## TlLuSI2 (Pnma, #62)
PBE results
density: 6.18 g cm⁻³
decomposition energy (negative if stable): 43 meV atom⁻¹
cohesive energy: 3.66 eV/atom

## PtGeSe (Pca2_1, #29)
r²SCAN+rVV10 results
density: 10.45 g cm⁻³
decomposition energy (negative if stable): -201 meV atom⁻¹
cohesive energy: 4.92 eV/atom
experiment: density 10.52 g/cm³ (orthorhombic, X-ray density)

## Mn2OCl2 (I-4m2, #119)
r²SCAN+U+rVV10 results
density: 3.27 g cm⁻³
decomposition energy (negative if stable): 107 meV atom⁻¹

## Si3N4 (P2/m)
r²SCAN results
density: 2.98 g cm⁻³
decomposition energy (negative if stable): 56 meV atom⁻¹
cohesive energy: 5.96 eV/atom
experiment: Si3N4 (phase not stated): density 3.1 g/cm³ (bulk); Si3N4 (α, P31c): cohesive energy 3993.2 kJ/mol

## iron palladium selenide (FePd2Se2) (Ibam, #72)
PBEsol results
density: 9.24 g cm⁻³
N(EF): 0.30 per eV per atom

## KPt4BAs2 (P4/mmm, #123), spin-unpolarized
r²SCAN results
density: 10.84 g cm⁻³
cohesive energy: 4.81 eV/atom
N(EF): 0.235 per eV per atom

## potassium copper fluoride (KCu2F5) (I4/mmm, #139)
r²SCAN results
density: 4.15 g cm⁻³
cohesive energy: 3.74 eV/atom

## Fe3GeN (I4/mcm, #140)
r²SCAN results
density: 7.53 g cm⁻³
decomposition energy (negative if stable): 124 meV atom⁻¹
cohesive energy: 4.51 eV/atom
N(EF): 0.56 per eV per atom

## CsAlMo2O8 (P-3m1)
r²SCAN results
density: 3.66 g cm⁻³
decomposition energy (negative if stable): -21 meV atom⁻¹
cohesive energy: 5.64 eV/atom

## LuBr3 (R-3)
r²SCAN+D4 results
density: 5.14 g cm⁻³
decomposition energy (negative if stable): -411 meV atom⁻¹
experiment: density 5.17 g/cm³ (rhombohedral)

## LaCu2 (P6/mmm)
PBE results
density: 7.03 g cm⁻³
decomposition energy (negative if stable): -52 meV atom⁻¹
cohesive energy: 3.98 eV/atom
N(EF): 0.63 per eV per atom

## CsRbTe (F-43m)
PBE results
density: 3.35 g cm⁻³
decomposition energy (negative if stable): 8 meV atom⁻¹
cohesive energy: 2.32 eV/atom

## zinc platinum oxide (Zn2PtO4) (Imma, #74)
r²SCAN results
density: 8.28 g cm⁻³
decomposition energy (negative if stable): 13 meV atom⁻¹
cohesive energy: 4.08 eV/atom

## BeSbF5 (P4/n)
r²SCAN+rVV10 results
density: 3.73 g cm⁻³
decomposition energy (negative if stable): 49 meV atom⁻¹
cohesive energy: 4.48 eV/atom

## La3(CN2)4Br (P2_1/m, #11)
r²SCAN+rVV10 results
density: 4.42 g cm⁻³
decomposition energy (negative if stable): -1 meV atom⁻¹
cohesive energy: 6.29 eV/atom

## pyrite-type rhodium diselenide
PBE results
density: 7.70 g cm⁻³
decomposition energy (negative if stable): 40 meV atom⁻¹
cohesive energy: 4.05 eV/atom
N(EF): 0.74 per eV per atom
experiment: density 8.012 g/cm³ (pyrite, powder, X-ray density)